Calculated properties

Q: What does PBE give for Ca2Pd2Zn [Immm, No. 71]?
A: The crystal density is 5.46 g/cm3, the E_compound − E_competing phases is -47 meV atom⁻¹, the cohesive energy per atom is 3.16 eV atom⁻¹ and the Fermi-level density of states is 0.42 per eV per atom.

Q: What does r2SCAN+U give for Rb2Ni2F9 [Pm-3m]?
A: The crystal density is 3.65 g/cm3 and the E_compound − E_competing phases is 114 meV atom⁻¹.

Q: What does r2SCAN give for Ti2ZnGa [P4/mmm, No. 123]?
A: The crystal density is 6.17 g/cm3, the E_compound − E_competing phases is 11 meV atom⁻¹, the cohesive energy per atom is 3.84 eV atom⁻¹ and the Fermi-level density of states is 0.32 per eV per atom.

Q: What does r2SCAN give for HoRhCuSi2 [P4/nmm, No. 129]?
A: The crystal density is 8.16 g/cm3, the E_compound − E_competing phases is -2 meV atom⁻¹ and the Fermi-level density of states is 0.27 per eV per atom.